MgZrO3 (P4mm)
functional: mBJ
calculated band-gap energy: 4.83 eV

Be3ZnO3Se (Pm), +1.5% uniaxial strain along [100]
functional: DFT (PBEsol)
calculated band-gap energy: 0.22 eV

NiZnSb (F-43m)
functional: DFT (PBEsol)
density of states N(E) averaged over approximately EF ± 0.2 eV: 0.370 states/eV per atom
average Fermi velocity: 8.572 10⁵ m/s

LiCr3Al8O17 (Cm)
functional: DFT (r2SCAN)
maximum atom-resolved spin moment: 2.830 μB

Sr2MgOsO6 (Fm-3m)
functional: DFT (PBEsol)
density of states N(E) averaged over approximately EF ± 0.2 eV: 0.427 states/eV per atom
spin polarisation near the Fermi level: 46.96 %
maximum atom-resolved spin moment: 1.104 μB

ZrAl3-type Pd3Tl (I4/mmm), +1.5% biaxial strain in the (110) plane
functional: DFT (LDA)
remark: doubtful
density of states N(E) averaged over approximately EF ± 0.2 eV: 0.341 states/eV per atom

GeSi3C3Sn (R3m), +1% strain applied along the [1-100] axis
functional: optB88-vdW
density of states N(E) averaged over approximately EF ± 0.2 eV: 0.128 states/eV per atom

Ti3Nb2N5 (R-3m), +1.6% biaxial strain parallel to (10-10)
functional: PET-OMAD-S (machine-learned potential)
strain energy: 7.367 meV atom⁻¹
direction-averaged in-plane stress σip (positive for tension): 7.247 GPa

Ti3CoSi4 (Pm)
functional: DFT (PBEsol)
enthalpy of formation: -0.65 eV atom⁻¹

rutile palladium(IV) oxide
functional: DFT (PBE)
density of states N(E) averaged over approximately EF ± 0.2 eV: 0.828 states/eV per atom

NaLaTi2O6 (sodium lanthanum titanate) (I-42m), -2.4% biaxial strain parallel to (001)
functional: MS2
strain energy: 15.10 meV atom⁻¹
direction-averaged in-plane stress σip (positive for tension): -8.832 GPa

Cs2BiVO4 (C2)
functional: hybrid DFT (HSE06)
calculated band-gap energy: 2.09 eV